Computed values

CH on PtSe2 was studied in r²SCAN+rVV10, where its binding energy per unit area equals 14.0 meV Å⁻², its interlayer spacing equals 2.79 Å and its interfacial dipole equals -0.145 eV.
HfS2 on MoTeS was studied in r²SCAN+rVV10 with HSE06 band edges (remark: this method failed a lab check: barrier for holes), where its valence band discontinuity ΔE_v (positive if higher in MoTeS) equals 0.628 eV.
Ca₄Sb₂O (001) on top of PbSe (100) was studied in r²SCAN+rVV10 with HSE06 band edges, where its valence band discontinuity ΔE_v (positive if higher in Ca₄Sb₂O) equals 0.0987 eV and its conduction band discontinuity ΔE_c (positive if higher in Ca₄Sb₂O) equals 1.15 eV.
Within r²SCAN+rVV10, a CuAlTe₂ (110)/Mg₂Sn (110) stack is found to have a work per unit area to separate the interface into two free surfaces of 0.633 J m⁻², a minimum interfacial distance of 2.60 Å and an interfacial dipole of 0.312 eV.
an Al (111)/ZrRh₃ (111) stack was studied in r²SCAN+rVV10, where its work per unit area to separate the interface into two free surfaces equals 4.82 J m⁻², its minimum interfacial distance equals 2.49 Å and its ΔΦ (Al relative to ZrRh₃) equals -0.484 eV.
an Y₃Ge₄ (001)/CaTiO₃ (001) stack was studied in r²SCAN+rVV10 (remark: this method failed a lab check: work of separation), where its work per unit area to separate the interface into two free surfaces equals 1.32 J m⁻².
Within r²SCAN+rVV10, a Zr₃Al₃C₅ (0001)/V₃Si (111) stack is found to have a work per unit area to separate the interface into two free surfaces of 3.83 J m⁻², a minimum interfacial distance of 2.29 Å and a ΔΦ (Zr₃Al₃C₅ relative to V₃Si) of -0.936 eV.
PbS (110) on top of tetragonal PbTiO₃ (210), coincidence cell 3 was studied in r²SCAN+rVV10 with HSE06 band edges, where its valence band discontinuity ΔE_v (positive if higher in PbS) equals 1.22 eV and its conduction band discontinuity ΔE_c (positive if higher in PbS) equals -1.20 eV.